crystal	space group	functional	density of states within about 0.4 eV of the Fermi energy [states/eV per atom]
tetragonal Rh-Ni-Cu compound RhNiCu6	P4/mmm	TM	0.794
YNi4InAl2	C2/m	BEEF-vdW	0.638